Simulation summary

| crystal | space group | case | method | remark | result |
|---|---|---|---|---|---|
| gaseous CoS⁻ | - | quintet, anion of: cobalt monosulfide | ωB97X-D3(BJ) | a ground state's spin is unsure | energy of zero-point vibrations 0.030 eV; ω_e 479 cm⁻¹ |
| low-density a-InGaZnO4 (ρ = 5.53 g/cm³) | - | O atom (bonded to 1 In, 1 Ga and 1 Zn; 3.52 Å from the defect) at an O vacancy (charge +2; the missing O was bonded to 2 In, 1 Ga and 1 Zn; nearest metals Ga at 2.2 Å, In at 2.3 Å, In at 2.6 Å, Zn at 3.7 Å and Zn at 3.7 Å) | DFT-r2SCAN | such values missed their lab check; a learned potential made the glass; includes a lasting rearrangement of the glass | ¹⁷O C_Q -5.11 MHz; asymmetry parameter of the nuclear quadrupole interaction 0.77 |
| pristine W(110) | - | reaction Hf(NMe2)4 → Hf(NMe2)3* + NMe2* (Hf(NMe2)4 = tetrakis(dimethylamido)hafnium) at a full inhibitor layer of N,N-dimethylaniline (bound by PhNMe2 → C8H10N* + ½ H2; 2.0 per nm²), slab cell with a surface area of 1.48 nm² | rev-vdW-DF2//r2SCAN+rVV10 | not checked against measurements; from a constrained structure, not a true saddle | transition-state energy relative to the separated reactants 2.22 eV; E_TS − E_IS, with the adsorbed state as initial state (IS) 2.99 eV; TS energy on the inhibited surface relative to that on the uninhibited surface, each at its best site 5.23 eV |
| rock salt TiC | #225 | Cr substituting for Ti | DFT-PBEsol | not checked against measurements | elastic dipole P, with P_ij = P δ_ij (positive for expansion of the host) -6.8 eV |
| Al3 V1 | #139 | Al-on-vanadium antisite, Strukturbericht D0_22 | r2SCAN + defect scattering theory | not checked against measurements; only the initial slope, as a whole at.% may add far less; may not be converged with the cell's size | orientationally averaged specific residual resistivity (dilute limit) 298 μΩ cm per at.%; dρ_0,a/dc (c → 0) 323 μΩ cm per at.%; Δρ_0,c per at.% in the dilute limit 246 μΩ cm per at.% |
| BO adsorbed on the Si-terminated (112) surface of tetragonal WSi2 | - | - | r2SCAN+rVV10//rev-vdW-DF2 | the same calculation in rev-vdW-DF2 missed its lab check | energy of formation from BH3(g), H2O(g) and H2(g) -1.75 eV |
| Ir1 Sn4 | #68 | r²SCAN geometry, c < a < b setting | PBEsol + Boltzmann transport with a constant relaxation time | the same calculation in r2SCAN missed its lab check on Hall coefficients for a constant mean free path | ordinary low-field Hall coefficient R_H for B ∥ a at 295 K (negative for electrons) 3.86 ×10⁻¹⁰ m³/C; ordinary R_H at 295 K (H ∥ b, low-field limit, negative if electron-like) 6.74 ×10⁻¹⁰ m³/C; low-field ordinary Hall coefficient R_H at 295 K for B ∥ c 5.56 ×10⁻¹⁰ m³/C; ordinary ⟨R_H⟩ (295 K, B → 0, orientation average) 5.38 ×10⁻¹⁰ m³/C |
| W_i (intralayer) in free-standing monolayer 2H-WTe2 | - | - | rev-vdW-DF2 | such values missed their lab check | (+/0) charge transition level above the VBM 0.09 eV; (+/0) charge transition level below the CBM 1.00 eV; (+1/0) charge transition level relative to the vacuum level -4.80 eV; (0/-) charge transition level above the VBM 1.18 eV; (0/-) charge transition level below the CBM -0.09 eV; (0/-1) charge transition level relative to the vacuum level -3.71 eV |
| the gas-phase reaction Al(EtCp)(CH3)2 → Al(EtCp) + C2H6 | - | - | optB88-vdW//PBE0-D3(BJ) | not checked against measurements | reaction enthalpy at 298 K 44.1 kJ mol⁻¹ |
| zinc-blende GaP | F-43m | vacancy of P next to interstitial H, in its lowest form at each charge | DFT-HSE06 | not checked against measurements | formation enthalpy change ΔH_f of the defect (q = +2, E_F = E_VBM) at -1.5% hydrostatic volumetric strain 85 meV; formation enthalpy change ΔH_f of the defect (q = +2, E_F = E_VBM) at +1.5% hydrostatic volumetric strain -93 meV; strain-induced change in formation energy of the defect in charge state +2 with the Fermi level at the valence band maximum, most favourable orientation, (001) biaxial strain of -2% 247 meV; strain-induced change in formation energy of the defect in charge state +2 with the Fermi level at the valence band maximum, most favourable orientation, (001) biaxial strain of +2% 98 meV; change in defect formation energy at -1% strain under uniaxial stress along [110] for charge state +2, most favorable orientation, Fermi level at the VBM 141 meV; change in defect formation energy at +1% strain under uniaxial stress along [110] for charge state +2, most favorable orientation, Fermi level at the VBM 24 meV |
| substitutional Mo at a site 4.6 Å below the Ru(10-10) surface | - | - | RPBE on rescaled rev-vdW-DF2 geometries | the same calculation in rev-vdW-DF2 missed its lab check on pure metals | substitution energy E_sub (Mo on the Ru site, elemental solid reference states) -0.25 eV |
| bixbyite In2O3 | #206 | W substituting for In adjacent to a vacancy on the In sublattice, most favourable atomic arrangement for each defect charge | DFT-HSE06 | not checked against measurements | P_min (q = 0), lowest principal value of the elastic dipole tensor P_ij (P > 0 for expansion) -2.6 eV; median of the three elastic dipole tensor eigenvalues for the defect with charge 0 (positive when the crystal tends to expand) 1.2 eV; largest eigenvalue of the defect force-dipole tensor at charge 0 (positive when the defect expands the lattice) 2.4 eV |
| electron-impact ion-pair formation from gas-phase SnH3Br giving SnH3⁺ and Br⁻ | - | - | B2GP-PLYP-D3(BJ)//ωB97X-D3(BJ) | not checked against measurements | E_th (thermochemical, 0 K) 7.73 eV |
| hydroxylated rutile SnO2(110), with 4.7 terminal OH and 4.7 bridging OH per nm² | - | reaction O-H* + SiMe3(NMe2) → O-SiMe3* + HNMe2 (SiMe3(NMe2) = (dimethylamino)trimethylsilane), 1.29 nm² cell, gas at 10 Pa | transition-state theory on r2SCAN+rVV10 | not checked against measurements; a lower, reacted state exists; sensitive to the slab's thickness | E_A (Arrhenius) for volatile product desorption at 250 °C 0.40 eV; log10 of the frequency factor for desorption of the gaseous product in s⁻¹ at 250 °C 16.0; log10 k in s⁻¹ for the product desorption step at 250 °C 12.1 |
| amorphous SiO2 with 4.1 OH/nm² | - | tricarbonyl(trimethylenemethane)ruthenium adsorbed on a full inhibitor layer of acetic acid (bound by AcOH + OH* → C2H3O2* + H2O; 3.4 per nm²), 1.45 nm² supercell, gas pressure 10 Pa | transition-state theory on rev-vdW-DF2//r2SCAN+rVV10 | not checked against measurements; one patch of a glass that a learned potential made; the slab has a lower form; with estimated vibrations | log₁₀ of the equilibrium fractional surface coverage of the undissociated molecule at 250 °C, reactions excluded -9.3 |
| ScF3(100) at its fivefold site | - | reaction Sc* + 3 F* + 3 SiI4(g) → Sc vacancy + ScI3(g) + 3 SiFI3(g) at a top Sc atom (originally bonded to 5 F), 1.62 nm² cell | rev-vdW-DF2//r2SCAN+rVV10 | r2SCAN+rVV10 missed its lab check on which materials etch; the vacancy's form may be peculiar to r2SCAN+rVV10 | overall reaction energy per atom removed 4.37 eV |
| beta-Si3N4 | #176 | H interstitial defect, charge state -1 | DFT-PBEsol | its small supercell probably lowers the symmetry | d(H–N) for the 6th nearest N atom 2.29 Å; k_stretch(H–N) for the 6th nearest N 1.1 eV/Å² |
| amorphous mixed oxide of indium, gallium and zinc in the atomic proportions 4:1:1 | - | metal atom (of those within 4 Å) whose 1s level changes most at interstitial H (charge +1) | HSE06 ΔSCF on r2SCAN geometries | not checked against measurements; a learned potential made the glass; some sites aren't minima in HSE06; some sites include a lasting rearrangement of the glass | 1σ width of the In 3d core-level shift (CLS) distribution for the 13 sites where that species is In 0.29 eV |
| Al3Sc | Pm-3m | free-standing 4.95 nm thick (111) film, 21 atomic layers, 300 K, current along [10-1] | PBEsol on rescaled r2SCAN geometries | not checked against measurements | ballistic conductance per unit width for a Fermi level shift of -0.2 eV 28.1 G₀/nm; ballistic conductance per unit width for a Fermi level shift of -0.1 eV 27.0 G₀/nm; ballistic conductance per unit width for a Fermi level shift of +0.1 eV 25.0 G₀/nm; ballistic conductance per unit width for a Fermi level shift of +0.2 eV 24.9 G₀/nm |
| Cu2O(100) with a bridging OH density of 5.6 nm⁻², as a model of the native oxide on Cu | - | reaction O-H* + MoCl5 → O-MoCl4* + HCl at a full inhibitor layer of acetylacetone (enol) (bound by Hacac + OH* → C5H7O2* + H2O; 2.8 per nm²), less one molecule per cell,, slab cell with a surface area of 1.43 nm² | r2SCAN+rVV10 | an unconfirmed saddle | q_B(reacting O, TS) from Bader charge analysis -1.14 e; q_B(reacting H, TS) from Bader charge analysis 0.44 e; q_B(reacting Mo, TS) from Bader charge analysis 1.92 e; q_B(reacting Cl, TS) from Bader charge analysis -0.43 e |
| freestanding HfO2 membrane with (100) faces and 6 cation layers, derived from the monoclinic P21/c polymorph | - | 3 H2O(ads) per side per cell, cell area 27 Å² | LDA on r2SCAN+rVV10 geometries | not checked against measurements; some molecules are loosely bound and turn easily; sensitive to the arrangement of H | absolute difference in E_vac between the top and bottom surfaces 1.26 eV |
| Ag at the Σ3 (110) twist grain boundary in bcc Mo | - | one solute atom per 0.84 nm² | DFT-r2SCAN | only its sign was checked against measurements | Rice-Wang strengthening energy per solute atom (positive = strengthening, negative = embrittling), solute left at its as-cleaved site -1.31 eV; ΔW_sep (solute at its as-cleaved surface site) -0.25 J m⁻² |
| monoclinic ZrO2 | P21/c | Rh on Zr's site, net spin 1 μB at charge -2 and 0 μB at charge -3 | DFT-r2SCAN | one charge is never the lowest (negative U); the host also self-traps holes; such energies were too low in their lab check | vertical PL energy, valence band hole captured by the defect at q = -3 2.33 eV; vertical photoionisation energy for hole release from charge state -2 3.95 eV |
| [Zn(H2PO4)2(H2O)3] in aqueous solution | - | trigonal bipyramidal, singlet, ligand bound by 2 phosphoryl O, protonated at phosphoryl O ×4; ligand, in any protonation state: phosphate | B3LYP-D4/C-PCM with no outer waters | - | harmonic frequency of the highest-energy normal mode 3824 cm⁻¹ |